compound; functional; shear modulus μ [GPa]; Young's modulus [GPa]
pyrite-type RhTe2; DFT (PBE); 49.4; 127